We ran r2SCAN meta-GGA on tetragonal Cu2PuSi2 [I4/mmm, #139] and found that its mean Bader effective charge QB of Pu is 1.40 e, its mean Bader effective charge QB of Cu is -0.30 e and its mean Bader effective charge QB of Si is -0.40 e.
When Li2AgRhCl6 [R3] is calculated with r²SCAN + SOC, the spin-orbit-induced spin splitting in the valence band is 70 meV and the conduction-band spin splitting is 1 meV.
We ran r2SCAN meta-GGA on hexagonal B4MgMn [P6/mmm, #191] and found that its mean imaginary part of the interband dielectric function from 800 to 2500 nm is 18.
When tetragonal Au4Ca2Ga3Sb [P-4m2, #115] is calculated with r2SCAN meta-GGA, the ħω_p (intraband, unscreened) is 5.31 eV, the lowest unscreened intraband plasma energy over electric-field directions is 3.96 eV, the energy of the lowest-lying plasmon is 12.31 eV, the plasmonic figure of merit −ε′/ε″ at 633 nm is 0.62, the solar absorptance of an opaque sample is 33 % and the luminous transmittance of a 10 nm thick film is 33 %.
When tetragonal Hf2MnZr [P4/mmm, #123] is calculated with r2SCAN meta-GGA, the mean Bader effective charge QB of Hf is 0.22 e, the mean Bader effective charge QB of Zr is 0.37 e and the mean Bader effective charge QB of Mn is -0.81 e.
When orthorhombic CaMnN4Nb2 [Cmcm, #63] is calculated with r2SCAN meta-GGA, the formation energy is -1.13 eV/atom.
When monoclinic MgMnO6Si2 [C2/c, #15] is calculated with r²SCAN+U, the electron effective mass is 0.45 m_e.
We ran r2SCAN meta-GGA on tetragonal Ba2Nb5O9 [P4/mmm, #123] and found that its CIELAB lightness L* is 64, its a* coordinate in CIELAB color space is -1, its CIE b* is 14 and its chroma in the CIE L*a*b* colour space is 14.
When ZrTa3Ru4 [Pmmm] is calculated with r2SCAN meta-GGA, the electron occupation of the 4d subshell per zirconium atom is 3.0, the centre of gravity of the occupied Zr 4d states with respect to the Fermi energy is -3.29 eV, the electron occupation of the 5d subshell per tantalum atom is 3.7, the centre of gravity of the occupied Ta 5d states with respect to the Fermi energy is -3.63 eV, the electron occupation of the 4d subshell per ruthenium atom is 7.3 and the centre of gravity of the occupied Ru 4d states with respect to the Fermi energy is -3.51 eV.
We ran r²SCAN+U+rVV10 shifted to the HSE06 gap on trigonal Cl6CrRbSr [P-31c, #163] and found that its n(0) is 1.67, its high-frequency dielectric constant is 2.79, its n at 589 nm is 1.70, its double refraction at long wavelengths is 0.018, its birefringence at 589 nm is 0.019 and its Abbe number is 31.
When triclinic C15H11NO4 [P-1, #2] is calculated with r²SCAN+rVV10, the elastic stiffness constant C11 is 23.6 GPa, the elastic stiffness constant C12 is 8.8 GPa, the elastic stiffness constant C13 is 10.1 GPa, the elastic stiffness constant C22 is 24.8 GPa, the elastic stiffness constant C23 is 14.2 GPa and the elastic stiffness constant C33 is 27.3 GPa.
We ran r²SCAN+rVV10 on monoclinic ordered La3SiTe1.5S0.5 [C2/m, #12] and found that its electron occupation of the 5d subshell per lanthanum atom is 2.0, its centre of gravity of the occupied La 5d states with respect to the Fermi energy is -2.63 eV, its electron occupation of the 4f subshell per lanthanum atom is 0.2, its centre of gravity of the occupied La 4f states with respect to the Fermi energy is -1.98 eV, its electron occupation of the 3p subshell per silicon atom is 3.0 and its centre of gravity of the occupied Si 3p states with respect to the Fermi energy is -1.32 eV.
We ran r2SCAN meta-GGA on tetragonal AuRh2Ru [P4/mmm, #123] (remark: metallic, and in good metals electrons carry most of the heat) and found that its ratio of bulk to shear moduli (K/G) is 2.21, its compressional wave velocity is 5.21 km s⁻¹, its vt is 2.77 km s⁻¹, its Debye sound velocity vD is 3.09 km s⁻¹, its Debye characteristic temperature is 377 K and its κ_min is 1.0 W m⁻¹ K⁻¹.
When orthorhombic CuNiS2 [Pmn21, #31] is calculated with r2SCAN meta-GGA, the EFG Vzz (Cu) is -2.99 ×10²¹ V/m², the asymmetry parameter of the electric field gradient at Cu is 0.88, the abs(CQ) for Cu is 15.9 MHz, the highest NQR transition frequency for Cu is 8.92 MHz, the EFG Vzz (Ni) is -5.35 ×10²¹ V/m² and the asymmetry parameter of the electric field gradient at Ni is 0.10.
When orthorhombic FeGaGe [Fddd, #70] is calculated with r2SCAN meta-GGA, the iron 3d density of states at the Fermi energy per eV per iron atom is 0.84, the gallium 4s density of states at the Fermi energy per eV per gallium atom is 0.063, the gallium 4p density of states at the Fermi energy per eV per gallium atom is 0.19, the germanium 4s density of states at the Fermi energy per eV per germanium atom is 0.051 and the germanium 4p density of states at the Fermi energy per eV per germanium atom is 0.23.
When CaY5Te6 [C2/m] is calculated with r²SCAN+rVV10, the elastic stiffness constant C46 is 27.9 GPa.